Compound, Symmetry, Functional, Result
Sc2WIr5B2, P4/mbm, DFT-r2SCAN, ε2^inter(0.5 eV) 28; ε2^inter(0.75 eV) 14; ε2^inter(1 eV) 17; ε2^inter(1.25 eV) 18; ε2^inter(1.5 eV) 18; ε2^inter(2 eV) 24
hexagonal Cr4InGeC2, P-6m2, DFT-r2SCAN, ε2^inter(0.5 eV) 28; ε2^inter(0.75 eV) 29; ε2^inter(1 eV) 28; ε2^inter(1.25 eV) 26; ε2^inter(1.5 eV) 26; ε2^inter(2 eV) 23
tetragonal BaNiBiAs, P4/nmm, r2SCAN+rVV10, ε2^inter(0.5 eV) 56; ε2^inter(0.75 eV) 11; ε2^inter(1 eV) 7.0; ε2^inter(1.25 eV) 7.7; ε2^inter(1.5 eV) 6.8; ε2^inter(2 eV) 5.5
hexagonal Zr2TiAl3, P63/mmc, DFT-r2SCAN, ε2^inter(0.5 eV) 57; ε2^inter(0.75 eV) 36; ε2^inter(1 eV) 40; ε2^inter(1.25 eV) 38; ε2^inter(1.5 eV) 30; ε2^inter(2 eV) 18
orthorhombic SnTe3, Cmcm, r2SCAN+rVV10, ε2^inter(0.5 eV) 53; ε2^inter(0.75 eV) 33; ε2^inter(1 eV) 24; ε2^inter(1.25 eV) 23; ε2^inter(1.5 eV) 21; ε2^inter(2 eV) 21
Ba5Zn4Ga, P4/mmm, DFT-r2SCAN, ε2^inter(0.5 eV) 46; ε2^inter(0.75 eV) 34; ε2^inter(1 eV) 29; ε2^inter(1.25 eV) 17; ε2^inter(1.5 eV) 13; ε2^inter(2 eV) 14
tetragonal SrSnAs, P4/nmm, r2SCAN+rVV10, ε2^inter(0.5 eV) 2.6; ε2^inter(0.75 eV) 2.1; ε2^inter(1 eV) 2.6; ε2^inter(1.25 eV) 7.8; ε2^inter(1.5 eV) 8.9; ε2^inter(2 eV) 10
ThCoGa, P-62m, DFT-r2SCAN, ε2^inter(0.5 eV) 101; ε2^inter(0.75 eV) 46; ε2^inter(1 eV) 38; ε2^inter(1.25 eV) 38; ε2^inter(1.5 eV) 32; ε2^inter(2 eV) 24
hexagonal Hf3NiGa2Al3, P-62m, DFT-r2SCAN, ε2^inter(3 eV) 16; ε2^inter(5 eV) 11
orthorhombic Ba2SnGe2, Cmmm, DFT-r2SCAN, ε2^inter(3 eV) 11; ε2^inter(5 eV) 6.3
YHfGe4, Amm2, DFT-r2SCAN, ε2^inter(3 eV) 16; ε2^inter(5 eV) 12
BaCaGa2, Pnma, DFT-r2SCAN, ε2^inter(3 eV) 6.9; ε2^inter(5 eV) 4.7
hexagonal Sc2CBi, P63/mmc, DFT-r2SCAN, ε2^inter(0.5 eV) 32; ε2^inter(0.75 eV) 30; ε2^inter(1 eV) 35; ε2^inter(1.25 eV) 27; ε2^inter(1.5 eV) 10; ε2^inter(2 eV) 14
Ti2VMo, F-43m, DFT-r2SCAN, ε2^inter(0.5 eV) 38; ε2^inter(0.75 eV) 21; ε2^inter(1 eV) 32; ε2^inter(1.25 eV) 32; ε2^inter(1.5 eV) 32; ε2^inter(2 eV) 21
tetragonal TiPdPt6, P4/mmm, DFT-r2SCAN, ε2^inter(3 eV) 15; ε2^inter(5 eV) 5.6
Mg3ZrCd4, P4/mmm, DFT-r2SCAN, ε2^inter(0.5 eV) 29; ε2^inter(0.75 eV) 29; ε2^inter(1 eV) 34; ε2^inter(1.25 eV) 42; ε2^inter(1.5 eV) 35; ε2^inter(2 eV) 23